DFT results

[r²SCAN+D4] triclinic AgCuZnSiTeSe3 (space group #1): computed band-gap energy = 1.10 eV
[LDA] tetragonal Sr2GeO4 (space group #139), +0.5% isotropic strain within the (001) plane: computed band-gap energy = 2.70 eV
[HSE06] tetragonal RbAuSe2 (space group #127): computed band-gap energy = 1.82 eV
[MN15-L] tetragonal Ag2ZnSiSe4 (space group #121), using the Ag2ZnSiS4 cell parameters: computed band-gap energy = 1.72 eV
[DSH] LiAgSe (space group Cmme): computed band-gap energy = 3.09 eV
[HSE06] In5Ga2P3As4 (space group R3m), on the lattice of In5Ga2P3Sb4: computed band-gap energy = 0.00 eV
[r2SCAN] chalcopyrite MgGeP2: computed band-gap energy = 1.74 eV [measured: MgGeP2 (sphalerite, F-43m): band gap = 2.0 eV]
[HSE12] trigonal Zn6Se5Te (space group #156): computed band-gap energy = 1.79 eV
[HSE06] orthorhombic HgTe (space group #59): computed band-gap energy = 0.50 eV [measured: HgTe (F-43m): band gap = 0.0 eV (300 K)]
[HSE06] orthorhombic Ga3Al2P3Sb2 (space group #44), -2% isotropic strain within the (001) plane: computed band-gap energy = 0.78 eV
[HSE06] triclinic AlIn3N2PAs (space group #1), uniaxial strain ∥ [001]: -2%: computed band-gap energy = 0.95 eV
[rev-vdW-DF2] rhombohedral Al3BN4 (space group #160): computed band-gap energy = 3.14 eV
[HISS+SOC] rhombohedral GeSb2Se4 (space group #166), at 0.5 gigapascals: computed band-gap energy = 0.37 eV
[LDA (VWN)] orthorhombic TiRh2 (space group #65), +0.5% isotropic strain within the (001) plane: computed band-gap energy = 0.00 eV
[LC-ωPBE+SOC] trigonal CsSrInBr6 (space group #149): computed band-gap energy = 9.12 eV
[HSE06] tetragonal Mg3BN3 (space group #123): computed band-gap energy = 1.32 eV
[B1WC] α-SnS (space group Pnma), -3.6% biaxial strain in the (010) plane: computed band-gap energy = 1.54 eV [measured: unstrained SnS (orthorhombic, Pnma): band gap = 1.1 eV (approximate)]
[HSE06] cubic MnZn4 (space group #229) (remark: not the ground state): computed band-gap energy = 0.00 eV
[r2SCAN] trigonal Hf4ZrS9Te (space group #156): computed band-gap energy = 0.00 eV
[r²SCAN+rVV10] trigonal Zr5MoN6 (space group #164): computed band-gap energy = 0.00 eV
[evGW0@r²SCAN] tetragonal SrAl2Te4 (space group #97): computed band-gap energy = 2.74 eV
[PBEsol] YCO3F (space group P-62m) (remark: doubtful: two programs disagree under PBEsol): computed band-gap energy = 4.61 eV
[r2SCAN] chalcopyrite ZnSiP2, uniaxial strain ∥ [100]: -0.8%: computed band-gap energy = 1.60 eV [measured: unstrained ZnSiP2 (chalcopyrite, I-42d): band gap = 2.1 eV]
[PBEsol+D3(BJ)] elpasolite Cs2NaInBr6: computed band-gap energy = 1.80 eV